Computed values

Compound & Space group & Method & Result \\
\hline
Fe2RhPd5 & Pbam & r²SCAN + spin-orbit coupling & m$_{orb}$(Fe) for M ∥ b 0.065 Bohr magnetons; m$_{orb}$(Rh) for M ∥ b 0.071 Bohr magnetons; orbital contribution to the Fe magnetic moment with spins oriented along the a axis 0.066 Bohr magnetons; orbital contribution to the Rh magnetic moment with spins oriented along the a axis 0.073 Bohr magnetons \\
Ru$_{2}$O$_{5}$ & C2/m & r²SCAN + spin-orbit coupling & orbital magnetic moment of ruthenium with spins along [1 0 0.27] -0.008 Bohr magnetons; m$_{orb}$(Ru) for M ∥ b -0.007 Bohr magnetons \\
Zr$_{3}$Mn$_{2}$Ni & P4/mmm & r²SCAN + spin-orbit coupling & μ$_{orb}$ of Mn (spins ∥ c) -0.002 Bohr magnetons; orbital contribution to the Mn magnetic moment with spins oriented along the a axis 0.002 Bohr magnetons \\
BaMnIrO$_{6}$ & P312 & r²SCAN + spin-orbit coupling & μ$_{orb}$ of Mn (spins ∥ c) -0.021 Bohr magnetons; μ$_{orb}$ of Ir (spins ∥ c) -0.040 Bohr magnetons; μ$_{orb}$ of O (spins ∥ c) 0.016 Bohr magnetons; orbital magnetic moment of iridium with spins along [1 $\bar{1}$ 0] -0.010 Bohr magnetons; orbital magnetic moment of oxygen with spins along [1 $\bar{1}$ 0] 0.010 Bohr magnetons \\
KCaMoCl$_{6}$ & P$\bar{3}$1c & r²SCAN + spin-orbit coupling & μ$_{orb}$ of Cl (spins ∥ c) 0.002 Bohr magnetons; orbital magnetic moment of chlorine with spins along [1 $\bar{1}$ 0] 0.002 Bohr magnetons \\
C$_{8}$H$_{22}$MnSi$_{2}$ & P$\bar{1}$ & r²SCAN + spin-orbit coupling & orbital magnetic moment of manganese with spins along [−0.10 0.18 1] 0.003 Bohr magnetons; orbital magnetic moment of manganese with spins along [0.09 1 0.13] 0.003 Bohr magnetons \\
NbVC$_{2}$ & R$\bar{3}$m & r²SCAN + spin-orbit coupling & orbital magnetic moment of vanadium with spins along [−0.36 −0.72 1] -0.005 Bohr magnetons \\
FeNiPd$_{4}$ & C2/m & r²SCAN + spin-orbit coupling & orbital magnetic moment of iron with spins along [1 0 0.64] 0.066 Bohr magnetons; orbital magnetic moment of nickel with spins along [1 0 0.64] 0.072 Bohr magnetons; m$_{orb}$(Fe) for M ∥ b 0.052 Bohr magnetons \\
Ni$_{6}$Pd$_{5}$Pt & Immm & r²SCAN + spin-orbit coupling & m$_{orb}$(Pt) for M ∥ b 0.159 Bohr magnetons; μ$_{orb}$ of Pt (spins ∥ c) 0.143 Bohr magnetons \\
Fe$_{2}$Co$_{5}$ & C2/m & r²SCAN + spin-orbit coupling & m$_{orb}$(Fe) for M ∥ b 0.052 Bohr magnetons; orbital magnetic moment of iron with spins along [0.21 0 1] 0.052 Bohr magnetons \\
LiSrMoF$_{6}$ & P312 & r²SCAN + spin-orbit coupling & μ$_{orb}$ of Mo (spins ∥ c) -0.071 Bohr magnetons; orbital magnetic moment of molybdenum with spins along [1 $\bar{1}$ 0] -0.066 Bohr magnetons \\
YFe$_{5}$B$_{2}$ & Immm & r²SCAN + spin-orbit coupling & m$_{orb}$(Y) for M ∥ b -0.008 Bohr magnetons; m$_{orb}$(B) for M ∥ b -0.002 Bohr magnetons; μ$_{orb}$ of Y (spins ∥ c) -0.010 Bohr magnetons; μ$_{orb}$ of B (spins ∥ c) -0.003 Bohr magnetons \\
Gd$_{2}$TeS$_{2}$ & P$\bar{3}$m1 & r²SCAN + spin-orbit coupling & orbital contribution to the Gd magnetic moment with spins oriented along the a axis 0.018 Bohr magnetons; orbital magnetic moment of gadolinium with spins along [−0.06 −0.12 1] 0.019 Bohr magnetons \\
Co$_{2}$ZnAl$_{3}$ & P4/mmm & r²SCAN + spin-orbit coupling & μ$_{orb}$ of Co (spins ∥ c) 0.023 Bohr magnetons; orbital contribution to the Co magnetic moment with spins oriented along the a axis 0.024 Bohr magnetons \\
Mn$_{2}$FeSe$_{4}$ & C2/m & r²SCAN + spin-orbit coupling & m$_{orb}$(Mn) for M ∥ b 0.022 Bohr magnetons; m$_{orb}$(Fe) for M ∥ b 0.075 Bohr magnetons; orbital magnetic moment of manganese with spins along [2 0 $\bar{1}$] 0.022 Bohr magnetons; orbital magnetic moment of iron with spins along [2 0 $\bar{1}$] 0.087 Bohr magnetons \\
Ti$_{2}$MnCoPt$_{2}$Al$_{2}$ & P$\bar{4}$m2 & r²SCAN + spin-orbit coupling & μ$_{orb}$ of Co (spins ∥ c) 0.032 Bohr magnetons; orbital contribution to the Co magnetic moment with spins oriented along the a axis 0.033 Bohr magnetons \\
Sr$_{2}$YNi$_{9}$ & R$\bar{3}$m & r²SCAN + spin-orbit coupling & orbital contribution to the Y magnetic moment with spins oriented along the a axis -0.004 Bohr magnetons \\
MnRh$_{6}$Ga & P4/mmm & r²SCAN + spin-orbit coupling & μ$_{orb}$ of Mn (spins ∥ c) 0.025 Bohr magnetons; orbital contribution to the Mn magnetic moment with spins oriented along the a axis 0.028 Bohr magnetons \\
Y2CrAgC & P4/mmm & r²SCAN + spin-orbit coupling & μ$_{orb}$ of Y (spins ∥ c) -0.003 Bohr magnetons; μ$_{orb}$ of Cr (spins ∥ c) -0.020 Bohr magnetons; μ$_{orb}$ of Ag (spins ∥ c) -0.011 Bohr magnetons; orbital contribution to the Y magnetic moment with spins oriented along the a axis 0.004 Bohr magnetons; orbital contribution to the Ag magnetic moment with spins oriented along the a axis -0.007 Bohr magnetons \\
Mn$_{2}$Ru$_{3}$Al & Cmmm & r²SCAN + spin-orbit coupling & μ$_{orb}$ of Mn (spins ∥ c) 0.027 Bohr magnetons; orbital contribution to the Mn magnetic moment with spins oriented along the a axis 0.026 Bohr magnetons \\
FeNi3 & Pmmm & r²SCAN + spin-orbit coupling & m$_{orb}$(Fe) for M ∥ b 0.050 Bohr magnetons; μ$_{orb}$ of Fe (spins ∥ c) 0.056 Bohr magnetons \\
YHf$_{2}$Fe$_{9}$ & R$\bar{3}$m & r²SCAN + spin-orbit coupling & μ$_{orb}$ of Hf (spins ∥ c) -0.059 Bohr magnetons; orbital contribution to the Y magnetic moment with spins oriented along the a axis -0.007 Bohr magnetons \\
CoNi$_{3}$Pd$_{4}$ & C2/m & r²SCAN + spin-orbit coupling & orbital magnetic moment of cobalt with spins along [0.14 0 1] 0.084 Bohr magnetons \\
Hf$_{3}$Fe$_{8}$Sn & R3m & r²SCAN + spin-orbit coupling & orbital contribution to the Sn magnetic moment with spins oriented along the a axis 0.008 Bohr magnetons \\